First-principles data

Q: What does harmonic transition-state theory on r²SCAN+rVV10//rev-vdW-DF2 give for the reaction CH2NH* → CHNH* + H* on Al/Ru-terminated RuAl(110) (remark: the same calculation in rev-vdW-DF2 missed its lab check on barriers; the slab's lower magnetic state isn't used)?
A: The log₁₀ of the forward rate constant kf (s⁻¹) at 200 °C is 13.0, the log₁₀ of the forward rate constant kf (s⁻¹) at 300 °C is 13.1, the log₁₀ of the forward rate constant kf (s⁻¹) at 400 °C is 13.1, the lg(k_rev/s⁻¹) at 300 °C, site-normalised, unit coverages is 6.7 and the log10 of the fraction of gas-phase collisions with the surface that lead to reaction at 300 °C is 0.0.

Task: estimate the HSE result for the complex formed by Al substituting for Si and O on the N site in orthorhombic Si2N2O (disilicon dinitride oxide) (Cmc21, No. 36) (charge -1, spin 1/2, about C1 symmetry, nucleus: N with 3 Si at 1.72 to 1.74 Å, 1.74 Å from the atom with the most spin) (remark: this charge is never the stable one).
Answer: a_iso(¹⁴N) 25.3 MHz, nitrogen-14 anisotropic hyperfine parameter (A∥ − a)/2 3.27 MHz, ¹⁴N nuclear quadrupole coupling constant -2.11 MHz, asymmetry of the EFG tensor 0.31, Voronoi spin population of the atom 0.065 electrons and s-projected spin magnetization within the atom's PAW sphere 0.009 electrons

Task: estimate the HSE06 ΔSCF on r²SCAN+rVV10 geometries result for a Si atom (in C8H19N2Si; bonded to H and 2 N, and to N of the surface) of reacted SiH2(NHtBu)2 (split into C8H19N2Si (on N and Si), H (on Si) and 2 × H (on N)) on bare β-Si3N4(0001) (coverage 0.67 per nm²) (remark: not checked against measurements; the surface is metastable, as it has a lower form; other products may be lower).
Answer: core-level Si 2p3/2 binding-energy shift (relative to Si bonded to 2 H and 2 N in gaseous SiH2(NHtBu)2) 0.88 eV

Q: What does DD-PBE0 on HSE06 geometries give for Ti on Hf's site next to interstitial H in HfSiO4 (I41/amd) (charge 0, spin 1/2, about C1 symmetry, nucleus: O with 1 Si at 1.62 Å, 1 Ti at 2.14 Å and 1 Hf at 2.23 Å, 2.14 Å from the atom with the most spin)?
A: The a_iso(¹⁷O) is 3.81 MHz, the A_dip(¹⁷O) (A∥ = A_iso + 2A_dip) is -1.74 MHz and the Voronoi spin population of the atom is 0.015 electrons.

Task: estimate the optB88-vdW//rev-vdW-DF2 result for the reaction Si2H6* → SiH3SiH2* + H* on Si-terminated NbSi2(10-12) precovered with 6.5 Br per nm² (1.53 nm² cell) (remark: not checked against measurements; the surface itself rearranges; an adsorbed state may be short-lived; the layer rearranges into a higher form than its reference, and a lower one may exist).
Answer: ΔE_rxn (species adsorbed separately) -0.15 eV

Task: estimate the GGA-PBEsol result for the band of the bend of OH bonded to Si (the lower in wavenumber of 2 such; one mode per cell) at the reacting site before the step O-Ru(C5H5)* + H2O + H2O → O-Ru(OH)* + CpH + H2O (earlier: RuCp2 binds at O-H and loses Cp as CpH) on SiO2(101) (α-cristobalite, 4.9 single silanols/nm²) (in-plane cell area of 1.6 nm²) (remark: not checked against measurements).
Answer: surface-normal component of the infrared intensity per cell 8.8 km/mol

Task: estimate the GGA-PBEsol result for GaN:Mg,Si (16.7 and 16.7 cat%, respectively), layered hexagonal structure with the layers fixed flat (+2% biaxial strain relative to the wurtzite phase's (0001) plane, one Ga32Mg8Si8N48 SQS cell) (remark: the same calculation in HSE06 missed its lab check).
Answer: theoretical band-gap energy (counting any defect levels) 1.54 eV

Q: What does r²SCAN+rVV10//rev-vdW-DF2 give for the dissociation of adsorbed NH3 into adsorbed NH2 and H on Rh(211) at an EtCp precoverage of 1.7 nm⁻² (in-plane cell area 1.78 nm²) (remark: the same calculation in rev-vdW-DF2 missed its lab check on clean surfaces' barriers; the slab's lower magnetic state isn't used)?
A: The activation barrier relative to the adsorbed reactant is 0.93 eV and the reverse activation barrier from the separately adsorbed products is 1.43 eV.

Q: What does HSE06 on r²SCAN geometries give for Co_Si at the 60° perfect dislocation in cubic Si (elemental silicon) (Fd-3m, No. 227) (Burgers vector 1/2⟨110⟩, line along ⟨110⟩, glide plane (111), core structure: glide set, with a 5/7 ring and its core atoms paired along the line, one defect per 15.4 Å of line) (remark: the same calculation in r2SCAN missed its lab check)?
A: The binding energy to the dislocation (positive = attractive) at a Fermi level 0.23 eV above the VBM is 1.91 eV and the binding energy to the dislocation (positive = attractive) at a Fermi level 0.73 eV above the VBM is 1.69 eV.

Task: estimate the DD-PBE0 on HSE06 geometries result for the complex formed by C substituting for O and Nb substituting for Hf in monoclinic hafnium(IV) oxide (P21/c, No. 14) (charge 0, spin 1/2, on the O site with 4 Hf at a mean 2.20 Å, about C1 symmetry, nucleus: Nb with 6 O at 1.95 to 2.30 Å and 1 C at 2.00 Å, part of the defect, 2.0 Å from the atom with the most spin) (remark: this charge is never the stable one).
Answer: Voronoi spin population of the atom -0.013 electrons

Task: estimate the PBE0-D3(BJ)/SMD//B3LYP-D4 result for Ge–O bond breaking by H3PO4(aq) in the oxide of SiGe modeled as a Ge(OH)3-OSiH3 cluster (plus 4 explicit H2O, etchant conc. 1 M, proceeding associatively on a path other than the lowest found) (remark: this method missed its lab check).
Answer: Gibbs free energy barrier at 25 °C (largest rise from the reactants or any preceding minimum) 54.5 kJ/mol

Task: estimate the PBEsol on r²SCAN geometries result for Ta migration by the vacancy mechanism in Hf (P63/mmc) (on Hf's site, paired with a vacancy of Hf) (remark: the same calculation in r2SCAN missed its lab check on differences between solutes).
Answer: activation energy of diffusion with equilibrium vacancies 3.27 eV and activation energy for diffusion with a frozen-in vacancy concentration 0.91 eV

Task: estimate the rev-vdW-DF2 result for an ordered monolayer of the carboxylic acid C9H18O2 (R-COOH → RCOO* + ½ H2, R = octyl) on unfunctionalized ZrN(100) (surface density 3.82 molecules per nm², 2 in each cell).
Answer: number of tail bonds in the gauche conformation 0 per cell, number of adsorbate–surface bonds averaged over the molecules 2 per molecule and avg. bond length, adsorbate O to substrate Zr 2.21 Å

Q: What does r²SCAN give for Rh in an interstitial position in 4H-carborundum (4H polytype, charge state +3) (remark: such values missed their lab check; the frozen core may make Si's shifts 10 to 20% too large)?
A: The initial-state Si 2p BE shift vs. the perfect crystal (avg. of 3 atoms, 2.2 Å from defect center) is 2.16 eV, the initial-state Si 2p BE shift vs. the perfect crystal (avg. of 3 atoms, 2.7 Å from defect center) is 1.42 eV and the initial-state Si 2p BE shift vs. the perfect crystal (avg. of 3 atoms, 3.6 Å from defect center) is 1.13 eV.

Q: What does r²SCAN give for an O atom (bonded to 1 In, 1 Ga and 2 Zn; to 1 In, 1 Ga and 1 Zn without the defect; 2.58 Å from the defect) at an O vacancy holding two H (charge 0; as two H on metals; the missing O was bonded to 1 Ga and 2 Zn; nearest metals Ga at 1.9 Å, Zn at 1.9 Å, Zn at 2.1 Å, Zn at 3.1 Å and Ga at 3.3 Å) in a-In–Ga–Zn–O with cation ratio In:Ga:Zn = 1:1:2 (remark: such values missed their lab check; a learned potential made the glass)?
A: The ¹⁷O NMR quadrupolar coupling parameter C_Q is 4.01 MHz and the asymmetry ηQ of the quadrupole coupling tensor is 0.59.

Q: What does r²SCAN give for an O atom (bonded to 1 Ga and 3 Zn; 3.20 Å from the defect) at an O vacancy (charge 0; the missing O was bonded to 3 In and 1 Zn; nearest metals Zn at 1.7 Å, In at 2.0 Å, In at 2.2 Å, In at 2.8 Å and Zn at 3.0 Å) in a-In–Ga–Zn–O with cation ratio In:Ga:Zn = 5:1:3 (remark: not checked against measurements; a learned potential made the glass; it may ionize in a larger cell; with the core hole its sign may differ)?
A: The O 1s BE shift (initial state only) vs. mean O BE of the defect-free film is 0.00 eV and the initial-state chemical shift of the O 1s XPS binding energy from the same atom's defect-free value is -0.01 eV.

Q: What does r²SCAN give for Rh substituting for Si in cubic RuSi (ruthenium monosilicide) (Pm-3m, No. 221) (remark: not checked against measurements)?
A: The defect formation energy of dissolved Rh, chemical potentials fixed by bulk Rh and bulk Si is 1.97 eV.

Task: estimate the HSE06 on r²SCAN+rVV10 geometries result for the tetragonal (P42/nmc) phase of ZrO2 with cation-site Y on 6.25% of cation sites and anion-site H on 3.12% of anion sites (zero external stress, random alloy modelled by one Zr30Y2O62H2 SQS) (remark: the same calculation in r2SCAN+rVV10 missed its lab check).
Answer: energy relative to the polar orthorhombic Pca2_1 phase 23.9 meV per formula unit

Task: estimate the DD-PBE0 on HSE06 geometries result for Fe on La's site in hexagonal La2O3 (P-3m1) (charge 0, spin 5/2, about C3v symmetry, nucleus: Fe with 4 O at 1.90 to 1.93 Å, part of the defect and with the most spin) (remark: transition-metal guests' couplings missed their lab check; the orbital term is left out, and may be large).
Answer: isotropic component of the ⁵⁷Fe A tensor -15.8 MHz and anisotropic ⁵⁷Fe hyperfine coupling constant b (A∥ = a + 2b) -0.01 MHz

Task: estimate the rev-vdW-DF2//r²SCAN+rVV10 result for the reaction AsH3(g) → AsH2* + H* (dissociative adsorption) at two atoms of one trimer (bare As and bare As) on (2×2) reconstruction of clean InAs(111)B (A = 1.92 nm² per surface cell) (remark: not checked against measurements; other bonds change too).
Answer: overall reaction energy, from the separated reactants to the product 1.07 eV

Task: estimate the ωB97M-V/C-PCM//B3LYP-D4 result for the aqueous cleavage of the Si-O bond of Si(OH)3-OH by water (helped by H2SO4) (3 further explicit waters, etchant at 1 mol/L, its parts already together, associative path) (remark: this method missed its lab check).
Answer: Gibbs free energy barrier at 25 °C (largest rise from the reactants or any preceding minimum) 56.2 kJ/mol and common logarithm of the transition-state theory (TST) rate per bond per second with 1 molar pre-associated etchant at 25 °C 3.0

Q: What does PBE0-D3(BJ)/SMD//B3LYP-D4 with no outer waters and a literature proton hydration energy give for the aqueous half-reaction [Ru(NH3)6(H2O)]⁴⁺ + e⁻ ⇌ [Ru(NH3)6]³⁺ + H2O (remark: the same calculation in ωB97M-V/SMD missed its lab check; the method's mean absolute error on like measurements is 0.38 V)?
A: The standard reduction potential on the SHE scale is 2.60 V.

Q: What does r²SCAN give for diffusion of the pair of substitutional Ta and a vacancy on Al sites along the Σ3 (112)[1-10] symmetric tilt grain boundary in L12 Al3Sc (remark: not checked against measurements)?
A: The ΔE_seg (reference: same defect in bulk Al3Sc, negative = segregation favored) is -1.76 eV.

Q: What does rev-vdW-DF2//r²SCAN+rVV10 give for the etch reaction ZrF4(s) + 3 HNMe2(g) → ZrF(NMe2)3(g) + 3 HF(g) of bulk solid ZrF4 (C2/c) (remark: only r2SCAN+rVV10 has a lab check's verdict)?
A: The energy of the overall reaction per atom removed is 5.29 eV.